DFT results

According to DFT (LDA), Zn3Mg2STe4 (R3m) (using the Cd3Mg2STe4 cell parameters) has a computed band gap of 0.17 eV. At the DFT-r2SCAN level, CrB-type TaB (under biaxial strain of -0.8% in the (001) plane) (remark: without LO-TO splitting) shows a highest zone-center phonon frequency of 605 cm-1. According to PET-OMat-S (machine-learned potential), Ga5AlPAs5 (P3m1) has a volume of 23.3 Å³/atom. At the r2SCAN+rVV10 level, Ta2WZrSe8 (tantalum tungsten zirconium selenide) (P3m1) shows a volume of 22.7 Å³/atom. According to WC, ZnHfN2 (zinc hafnium nitride) (I-42d) has a mean electron effective mass of 0.61 m_e. At the PET-OMat-S (machine-learned potential) level, Zr2TaC3 (zirconium tantalum carbide) (P-3m1) shows a lowest optical phonon at the zone centre (negative if imaginary) of 116.2 cm⁻¹. According to DFT (LDA), BaHfSb2O8 (C2/m) has a computed band gap of 2.46 eV. According to DFT-HSE06, GeTe (R-3m) has a density of states within about 0.4 eV of the Fermi level of 0.066 states/eV per atom. At the Stillinger-Weber (force field) level, Cd3Zn2S4Se (R3m) (remark: without LO-TO splitting) shows a highest zone-center phonon frequency of 444 cm-1. At the WC level, intermetallic MnCoZn4 (P4/mmm) shows a density of states within about 0.2 eV of the Fermi level of 0.551 states/eV per atom, a spin polarisation near the Fermi level of -17.80 % and a largest spin moment on one atom of 2.515 μB. At the DFT-r2SCAN level, YNbO4 (F-43m) shows a static dielectric constant of 4.0. According to DFT-r2SCAN, Rb2AuBr (rubidium gold bromide) (R3m) has a computed band gap of 3.04 eV. At the DFT-r2SCAN level, ordered SnS0.4Te0.6 (Cm) (under biaxial strain of -2% in the (001) plane) shows an energy relative to the unstrained cell of -2.836 meV/atom and a mean in-plane stress, positive in tension of -0.901 GPa. According to DFT-r2SCAN, LaInSi2 (lanthanum indium silicide) (P-3m1) (under biaxial strain of -4.5% in the (11-20) plane) (remark: without LO-TO splitting) has a highest zone-center phonon frequency of 349 cm-1. At the PET-OMAD-S (machine-learned potential) level, BeAg2SnS4 (beryllium silver tin sulfide) (I-42m) shows a bulk modulus of 67 GPa. According to DFT-r2SCAN, ordered Cd0.25Hg0.75F2 (Pm) has a mean electron effective mass of 0.29 m_e.